Relaxed structures from a DFT study of MgZnO2 (Pmc21) with Al on 3.12% of the Mg sites (6.6×10²⁰ cm⁻³); ordered alloy, periodic array of neutral dopants, at the undoped r2SCAN lattice

They can include metastable forms, forms that only their symmetry keeps from distorting, and reference structures, such as a clean host or a free molecule. Many lattices were held, and may come from another functional.

A doped cell (1 Al, 31 Mg, 64 O and 32 Zn atoms), relaxed in r2SCAN on the undoped crystal's lattice:
128
Lattice="6.5291 0 10.3053 6.5291 0 -10.3053 6.5291 11.228 0" pbc="T T T"
Zn 8.15 1.862 -7.694
Mg 9.797 4.657 -7.725
Zn 11.428 7.481 -7.718
Mg 13.058 10.286 -7.724
O 8.161 3.741 -7.16
O 11.434 9.373 -7.159
O 6.529 0.915 -7.108
O 9.794 6.528 -7.127
Mg 9.799 0.955 -5.158
Zn 8.164 3.744 -5.152
Zn 11.429 3.743 -5.152
Mg 9.793 6.571 -5.152
Mg 13.058 6.569 -5.151
Zn 11.428 9.356 -5.156
Zn 14.688 9.356 -5.156
Mg 6.529 0.952 -5.131
O 4.889 1.859 -4.569
O 8.169 1.859 -4.569
O 6.529 4.695 -4.56
O 9.796 4.694 -4.55
O 8.162 7.479 -4.559
O 11.425 7.475 -4.566
O 9.794 10.314 -4.557
O 13.058 10.307 -4.547
Zn 4.896 1.868 -2.576
Zn 8.162 1.868 -2.576
Zn 11.407 1.876 -2.578
Mg 6.529 4.659 -2.584
Mg 9.795 4.661 -2.578
Mg 13.058 4.664 -2.58
Zn 8.163 7.482 -2.571
Zn 11.426 7.483 -2.573
Zn 14.69 7.483 -2.573
Mg 9.798 10.269 -2.586
Mg 13.058 10.268 -2.573
Mg 16.318 10.269 -2.586
O 3.253 0.912 -1.965
O 6.529 0.917 -1.976
O 9.805 0.912 -1.965
O 11.432 3.744 -1.981
O 4.895 3.752 -1.996
O 8.163 3.752 -1.996
O 6.529 6.53 -1.973
O 9.793 6.528 -1.963
O 13.058 6.527 -1.965
O 8.159 9.377 -1.979
O 11.423 9.367 -1.986
O 14.693 9.367 -1.986
Mg 3.246 0.945 0
Mg 9.812 0.945 0
Al 13.058 0.945 -0.009
Mg 6.529 0.96 -0.002
Zn 4.901 3.745 -0.009
Zn 8.157 3.745 -0.009
Zn 11.441 3.757 -0.001
Zn 14.675 3.757 -0.001
Mg 6.529 6.568 -0.003
Mg 9.79 6.566 0.009
Mg 13.058 6.576 0.007
Mg 16.326 6.566 0.009
Zn 8.188 9.36 -0.004
Zn 11.429 9.357 0.002
Zn 14.688 9.357 0.002
Zn 17.929 9.36 -0.004
O 1.489 1.774 0.538
O 11.569 1.774 0.538
O 4.873 1.858 0.576
O 8.185 1.858 0.576
O 3.251 4.675 0.604
O 6.529 4.697 0.604
O 9.807 4.675 0.604
O 13.058 4.692 0.615
O 4.907 7.493 0.588
O 8.152 7.493 0.588
O 11.422 7.474 0.593
O 14.695 7.474 0.593
O 9.789 10.316 0.615
O 13.058 10.315 0.6
O 16.327 10.316 0.615
O 6.529 10.473 0.567
Zn 4.899 1.874 2.566
Zn 8.16 1.874 2.566
Zn 11.437 1.862 2.611
Mg 6.529 4.657 2.578
Mg 9.791 4.657 2.58
Mg 13.058 4.666 2.588
Zn 8.16 7.481 2.587
Zn 11.427 7.487 2.585
Zn 14.69 7.487 2.585
Mg 9.799 10.268 2.586
Mg 13.058 10.27 2.568
Mg 16.317 10.268 2.586
O 11.426 3.741 3.146
O 8.153 9.373 3.147
O 3.258 0.923 3.165
O 6.529 0.917 3.163
O 9.801 0.923 3.165
O 4.898 3.749 3.165
O 8.161 3.749 3.165
O 6.529 6.527 3.181
O 9.793 6.528 3.179
O 13.058 6.532 3.186
O 11.431 9.372 3.173
O 14.686 9.372 3.173
Mg 6.529 0.955 5.126
Mg 9.788 0.955 5.148
Zn 8.159 3.743 5.154
Zn 11.423 3.744 5.153
Mg 9.795 6.571 5.154
Mg 13.058 6.574 5.158
Zn 11.433 9.362 5.163
Zn 14.683 9.362 5.163
O 8.162 7.475 5.739
O 11.426 7.479 5.746
O 9.793 10.314 5.749
O 4.911 1.851 5.757
O 8.147 1.851 5.757
O 6.529 4.695 5.759
O 9.791 4.694 5.755
O 13.058 10.335 5.786
Zn 8.181 1.876 7.728
Mg 9.793 4.661 7.728
Zn 11.424 7.482 7.734
Mg 13.058 10.272 7.746
O 8.156 3.744 8.325
O 9.794 6.528 8.342
O 11.429 9.377 8.326
O 6.529 0.914 8.502
